Calculated properties

Ga2ZnSiAs4 (space group I-42m) / r²SCAN+rVV10 / bulk modulus 77 GPa
HfSc3N4 (space group Cmmm) / DFT-r2SCAN / bulk modulus 230 GPa
IrCs4Si22 (space group P42/mmc) / DFT-r2SCAN / bulk modulus 69 GPa
K2Zn21Se22 (space group P1) / r²SCAN+rVV10 / bulk modulus 59 GPa